Simulation summary

[HSE] KLi2SbSeS3 (Cm): theoretical band gap = 2.94 eV
[PBE0] Al1 Ir1 Mg1 Zr1 (F-43m): theoretical band gap = 2.12 eV
[r2SCAN0] ordered LiGa0.5Al0.5SeS (C2): theoretical band gap = 4.23 eV
[GGA-PBEsol] Ge2 La1 Mn1 Pd1 (I-4m2), biaxial ε_∥ = +1%, (110) plane: theoretical band gap = 0.00 eV
[PBE0+SOC] MgSeO4 (I-4): theoretical band gap = 7.06 eV
[GGA-PBEsol] Mo1 Ta1 W1 Zr1 (F-43m): theoretical band gap = 0.00 eV
[GGA-PBEsol] β-brass (CuZn) (Pm-3m): theoretical band gap = 0.00 eV [experiment: band gap 0 eV (metallic, no gap)]
[rMS-RPBEl] Nb1 Pd2 (I4/mmm): theoretical band gap = 0.00 eV
[GGA-PBEsol] Al1 O6 Sr2 V1 (Fm-3m): theoretical band gap = 1.27 eV
[HSE] Al1 Ga1 N3 Sc1 (P3m1), -1% [1-100] uniaxial strain: theoretical band gap = 2.49 eV
[HSE] Mo6 Ta2 Zr1 (P-31m): theoretical band gap = 0.00 eV
[HISS] ordered Cd0.5Zn0.5S0.75Te0.25 (Amm2), at p = 4 GPa: theoretical band gap = 1.54 eV
[HSE12+SOC] purple plague (AuAl2) (Fm-3m): theoretical band gap = 0.00 eV [experiment: band gap 0 eV (a metal, no gap)]
[HSE06+D3(BJ)] 1T-SnSe2 (P-3m1), +4.5% uniaxial strain along [11-20], other dimensions held: theoretical band gap = 0.93 eV [experiment: SnSe2 (P-3m1): band gap 1.0 eV (n-type)]
[HSE] InN (F-43m): theoretical band gap = 0.50 eV [experiment: band gap 0.61 eV (zincblende, direct)]
[DD-r2SCANH] Na2TaSBr5 (I4mm): theoretical band gap = 3.87 eV